rev-vdW-DF2 gives the HCOOH* → HCO* + OH* step on acac-precovered Ru(0001) (2.5 acac nm⁻²) (1.59 nm² cell, acac: acetylacetonate) (remark: this method missed its lab check on clean surfaces' barriers) a transition-state energy relative to the adsorbed reactant of 0.15 eV.
RPBE//rev-vdW-DF2 gives the reaction Ir(hfac)(CO)2* → Ir(CO)2* + hfac* on Ir(111) precovered with 6.2 CH3 per nm² (1.61 nm² cell, hfac: hexafluoroacetylacetonate) (remark: the barrier may be too high, as the path starts above the reactants' lowest state; the reactant is unbound in this method, so this means little) a transition-state energy relative to the adsorbed reactant of 3.28 eV.
RPBE//rev-vdW-DF2 gives CH₂CHCHCH₂(a) → CH₂CHCCH₂(a) + H(a) on the Rh(211) surface with a preadsorbed oxygen density of 5.6 atoms/nm² (supercell area of 1.07 nm²) (remark: the layer rearranges into a higher form than its reference, and a lower one may exist; the search may have missed a lower arrangement of the layer) a transition-state energy relative to the adsorbed reactant of 1.40 eV, an E_a of the reverse step, with the products adsorbed apart as the reference of 0.45 eV and a ΔE_a,app (covered − clean), with gas-phase reference states of 1.02 eV.
r²SCAN+rVV10//rev-vdW-DF2 predicts that the decomposition of surface-bound CH₃CH₂I to surface-bound C₂H₅ and I on Mo(110) with 1.7 coadsorbed C₆H₆ per nm² (supercell area of 1.75 nm²) (remark: the same calculation in rev-vdW-DF2 missed its lab check on clean surfaces' barriers; further bonds break past the saddle; the top lies below the separated reactants or products) has a transition-state energy relative to the adsorbed reactant of -0.02 eV and an E_a of the reverse step, with the products adsorbed apart as the reference of 2.28 eV.